DFT results

ZnAlAsSe [Pmn21] / r2SCAN+rVV10 / mean atomic volume: 22.6 A^3/atom
chalcopyrite Sb2SiZn / r2SCAN+rVV10 / mean atomic volume: 27.1 A^3/atom